DFT results

Formula	Space group	Case	Functional	Remark	E_form [eV]
Ag₆ZnIn	P4/mmm, no. 123	neutral zinc vacancy (VZn), relative to the pure elements, supercell of 32 atoms	PBE	-	0.79
Si₄C₃Ge	Pmm2, no. 25	neutral germanium antisite on the silicon site (GeSi) (next to 2 C), relative to the pure elements, supercell of 32 atoms	PBEsol	-	0.48
ZnSiPAs	R3m, no. 160	neutral arsenic antisite on the phosphorus site (AsP), relative to the pure elements, supercell of 28 atoms	revPBE+D3(BJ)	doubtful: it includes the strain energy of another functional's geometry	0.52
modified-fluorite ruthenium dioxide	-	neutral nitrogen in an interstitial position (Nᵢ), oxygen-rich, 24 atoms/cell	PBEsol	-	5.15
BaAl4	I4/mmm	neutral Al vacancy (5-fold site), under +1.5% of biaxial strain in the (001) plane, 25-atom cell, Al-rich	PET-MAD-S 1.6 (machine-learned potential)	-	1.27
Li₄SiO₄ (lithium orthosilicate)	P-1, no. 2	neutral oxygen vacancy (VO) (site 2 of 4), relative to the pure elements, supercell of 54 atoms	PBEsol	doubtful: it includes the strain energy of another functional's geometry	6.16
Ga₄P₂AsSb	I-4, no. 82	neutral antimony vacancy (VSb), relative to the pure elements, supercell of 32 atoms	PBEsol	-	2.79
Ti₂NbCN₂	Amm2, no. 38	neutral niobium vacancy (VNb) (next to 2 C and 4 N), relative to the pure elements, supercell of 24 atoms	PBEsol	doubtful: it relaxed to a cell whose proportions differ from the given one's by over 8%	3.90
GeSiO₄	C222₁, no. 20	neutral lithium in an interstitial position (Liᵢ), relative to the pure elements, supercell of 24 atoms	r²SCAN	-	0.03
YNbO₄ (yttrium niobate)	P2₁, no. 4	neutral copper in an interstitial position (Cuᵢ), relative to the pure elements, supercell of 24 atoms	PBE	-	3.32
6R-CaGe2	R-3m	neutral Ca vacancy, 24-atom cell, Ca-rich	PBEsol	doubtful	2.59
RuAsP	Pmn21	neutral As-on-Ru antisite, 24-atom cell, from the pure elements	PBE	doubtful: it includes the strain energy of another functional's geometry	4.25
Al4PAs3	Amm2	neutral Al interstitial, 64-atom cell, from the pure elements	PBE	doubtful: it includes the strain energy of another functional's geometry	3.23
rutile titanium dioxide	P4₂/mnm, no. 136	neutral lithium in an interstitial position (Liᵢ), titanium-rich, 24 atoms/cell	PBE	doubtful: it includes the strain energy of another functional's geometry	-0.97
SnSi₇	P-4m2, no. 115	neutral tin antisite on the silicon site (SnSi) (site 2 of 4), silicon-rich, 32 atoms/cell	optB86b-vdW	doubtful: it includes the strain energy of another functional's geometry	-0.23
Ga₂AlAs₃	P1, no. 1	neutral aluminum vacancy (VAl) (site 1 of 2), relative to the pure elements, supercell of 24 atoms	PBEsol	-	3.50
rock-salt hafnium nitride	-	neutral nitrogen vacancy (VN), nitrogen-rich, 32 atoms/cell	r²SCAN	doubtful: it includes the strain energy of another functional's geometry	3.32
InAl4N5	R-3m	neutral N interstitial, 40-atom cell, from the pure elements	r²SCAN	-	4.96
TlAlF₄ (thallium tetrafluoroaluminate)	I4/mcm, no. 140	neutral thallium vacancy (VTl), relative to the pure elements, supercell of 24 atoms	r²SCAN	doubtful: it includes the strain energy of another functional's geometry	3.31
marcasite ruthenium diphosphide	-	neutral interstitial phosphorus (Pᵢ), ruthenium-rich, 24 atoms/cell	PBE	-	5.64
Na₃AlP₂	C2/c, no. 15	neutral interstitial sodium (Naᵢ), relative to the pure elements, supercell of 24 atoms	PBE	doubtful: it includes the strain energy of another functional's geometry	1.17
K₂Mg₃Ga₃	R3m, no. 160	neutral magnesium antisite on the gallium site (MgGa) (next to 4 Ga and 4 K), relative to the pure elements, supercell of 32 atoms	AM05	doubtful: it includes the strain energy of another functional's geometry	0.01
Ti2CN	R-3m	neutral C vacancy, 28-atom cell, from the pure elements	MACE-MPA-0 (machine-learned potential)	-	1.15
CdInAlO₄	R3m, no. 160	neutral oxygen vacancy (VO) (site 2 of 4), relative to the pure elements, supercell of 28 atoms	PBE	-	3.97
Cd₃Zn₃S₅Se	P3m1, no. 156	neutral cadmium vacancy (VCd) (site 1 of 3), relative to the pure elements, supercell of 36 atoms	LDA	doubtful: it includes the strain energy of another functional's geometry	3.99
Y3TlP4	Pm-3m	neutral Y vacancy, 32-atom cell, from the pure elements	PBEsol	-	5.28
ScGe₂SbTe₅	P3m1, no. 156	neutral tellurium vacancy (VTe) (next to 3 Sb), relative to the pure elements, supercell of 36 atoms	PET-OMAD-S (machine-learned potential)	doubtful: it includes the strain energy of another functional's geometry	1.39
full-Heusler NbFe₂Al	Fm-3m, no. 225	neutral niobium antisite on the aluminum site (NbAl), relative to the pure elements, supercell of 32 atoms	LAK	doubtful: it includes the strain energy of another functional's geometry	4.26
B2 IrAl	Pm-3m	neutral Al vacancy, 64-atom cell, Al-rich	PBEsol	-	1.66
Mo3C2P	R32	neutral C vacancy, 24-atom cell, from the pure elements	PBEsol	doubtful: it includes the strain energy of another functional's geometry	1.85
Zr₃CN	R3c, no. 161	neutral carbon vacancy (VC), relative to the pure elements, supercell of 30 atoms	PBEsol	-	1.67
Hf₃Zr	Pmm2, no. 25	neutral hafnium antisite on the zirconium site (HfZr), hafnium-rich, 32 atoms/cell	PBE	doubtful: it includes the strain energy of another functional's geometry	0.01